{"formula": "MoCo8", "sg": "I4/mmm", "xc": "rev-vdW-DF2", "remark": "doubtful", "total magnetic moment per atom [Bohr magnetons per atom]": 1.0}
{"formula": "CuV2F12", "sg": "#2", "case": "sheet, 1 ML", "xc": "HSE06+D3(BJ)", "total magnetic moment per atom [Bohr magnetons per atom]": 0.1}
{"formula": "VIn2Ga2", "sg": "#69", "xc": "r²SCAN", "total magnetic moment per atom [Bohr magnetons per atom]": 0.2}
{"formula": "VZnGa2", "case": "(100) film, roughly 9 Å in thickness, outermost V sites occupied by Nb", "xc": "HSE06", "total magnetic moment per atom [Bohr magnetons per atom]": 0.2}
{"formula": "(10-10)-oriented HfCrP surface", "sg": "#189", "case": "t_film = 17.0 Å", "xc": "r²SCAN", "total magnetic moment per atom [Bohr magnetons per atom]": 0.2}
{"formula": "(100)-oriented RhNi4Cu4 surface", "sg": "#139", "case": "t_film = 7.6 Å", "xc": "r²SCAN", "total magnetic moment per atom [Bohr magnetons per atom]": 0.4}
{"formula": "Sr2Ca2FePtO8", "sg": "Amm2", "xc": "r²SCAN-L", "total magnetic moment per atom [Bohr magnetons per atom]": 0.3}
{"formula": "Mn8FeNi3As4", "sg": "#215", "xc": "r²SCAN", "total magnetic moment per atom [Bohr magnetons per atom]": 1.1}
{"formula": "FePt2", "sg": "#189", "xc": "HSE06", "total magnetic moment per atom [Bohr magnetons per atom]": 1.4}
{"formula": "TaCrAlC", "sg": "P63mc", "case": "(10-10) surface, 10.3 Å film", "xc": "PBEsol", "total magnetic moment per atom [Bohr magnetons per atom]": 0.1}
{"formula": "FePd4", "sg": "#87", "xc": "PBEsol", "total magnetic moment per atom [Bohr magnetons per atom]": 0.9}
{"formula": "CrRh3", "sg": "Pm-3m", "xc": "LDA", "total magnetic moment per atom [Bohr magnetons per atom]": 0.3}
{"formula": "ScTiAg4", "sg": "P4/mmm", "xc": "HSE06", "total magnetic moment per atom [Bohr magnetons per atom]": 0.2}
{"formula": "(100)-oriented Fe5Ni7 surface", "sg": "#12", "case": "t_film = 5.3 Å", "xc": "PBEsol+SOC", "total magnetic moment per atom [Bohr magnetons per atom]": 1.6}
{"formula": "CmPd3", "sg": "#221", "xc": "LDA", "remark": "not the ground state", "total magnetic moment per atom [Bohr magnetons per atom]": 1.7}
{"formula": "CaCu3Si2Ge2O12", "sg": "#12", "xc": "LDA", "total magnetic moment per atom [Bohr magnetons per atom]": 0.1}
{"formula": "(110)-oriented Fe2CoNi surface", "sg": "#47", "case": "t_film = 6.1 Å", "xc": "PBEsol", "total magnetic moment per atom [Bohr magnetons per atom]": 1.9}
{"formula": "Rh3Co4", "sg": "#166", "xc": "LDA", "total magnetic moment per atom [Bohr magnetons per atom]": 1.1}
{"formula": "MnFe2Ga", "sg": "Fm-3m", "xc": "r²SCAN", "remark": "not the ground state", "total magnetic moment per atom [Bohr magnetons per atom]": 1.6}
{"formula": "(11-20)-oriented Mn2Fe5Co surface", "sg": "#160", "case": "t_film = 6.0 Å", "xc": "r²SCAN", "total magnetic moment per atom [Bohr magnetons per atom]": 3.0}
{"formula": "L12 VPd3", "xc": "LDA", "total magnetic moment per atom [Bohr magnetons per atom]": 0.3}
{"formula": "(001)-oriented Rh2Ni3 surface", "sg": "#71", "case": "t_film = 12.8 Å", "xc": "HSE06", "total magnetic moment per atom [Bohr magnetons per atom]": 1.1}
{"formula": "(110)-oriented FeNiZn2 surface", "sg": "#123", "case": "t_film = 5.5 Å", "xc": "HSE06", "total magnetic moment per atom [Bohr magnetons per atom]": 0.7}
{"formula": "CuAg2Ni3O6", "sg": "#12", "xc": "r²SCAN", "total magnetic moment per atom [Bohr magnetons per atom]": 0.2}